DFT results

Q: What does rev-vdW-DF2 give for adsorbed CH₃CH₂CH₂ on Mo(321)?
A: The q_Bader(ads) is -0.44 e, the adsorption-induced work function change at a coverage of one adsorbate per 1.11 nm² is -0.49 eV and the highest unscaled harmonic adsorbate frequency ω_max is 3010 cm-1.

Q: What does r2SCAN+rVV10 give for one CH4 molecule in amorphous organosilicate dielectric (SiCOH) with a CH₂ bridge fraction of 0.25 (model composition Si₃₂C₁₆O₄₈H₃₂) (saddle-point configuration at the limiting constriction of one cell, centered 1.63 Å from the nearest atom of the unperturbed glass matrix, minimum contact distance 1.97 Å (H to H)) (remark: the glass is a bond-switching model; one of the path's saddles is unconfirmed, so the barrier may be too low)?
A: The 7th highest harmonic vibrational wavenumber of the guest in the rigid glass is 1340 cm-1, the 8th highest harmonic vibrational wavenumber of the guest in the rigid glass is 1330 cm-1, the 9th highest harmonic vibrational wavenumber of the guest in the rigid glass is 1320 cm-1, the 10th highest harmonic vibrational wavenumber of the guest in the rigid glass is 420 cm-1, the 11th highest harmonic vibrational wavenumber of the guest in the rigid glass is 300 cm-1 and the 12th highest harmonic vibrational wavenumber of the guest in the rigid glass is 280 cm-1.

Q: What does r2SCAN+rVV10 give for GaMe3 adsorbed on TiN(111), with a full layer of NH in the places of the next N (1.08 intact molecules per nm²) (remark: an idealized termination)?
A: The total Bader charge summed over the adsorbate atoms, net of nuclear charge is -0.01 e and the change in surface work function due to the adsorbate is 0.21 eV.

Task: estimate the RPBE//r2SCAN+rVV10 result for the reaction PhPO3H2 → C6H6O3P* + H* (by O-H scission; PhPO3H2 = phenylphosphonic acid) on clean ruthenium (0001) surface (A = 1.01 nm² per cell) (remark: not checked against measurements).
Answer: ΔE_r for forming the adsorbed products from the non-interacting reactants -1.67 eV